Simulation summary

a bilayer of boron phosphide on MoSSe (S-Mo-Se from the bottom) in AbA Ca stacking, sites lettered from the bottom, anions in capitals, strained to a common lattice / rev-vdW-DF2 (remark: not checked against measurements; sensitive to the choice of valence shells) / energy relative to AbA Bc stacking: 45.46 meV per unit cell / interlayer spacing between the facing atomic planes: 3.649 Å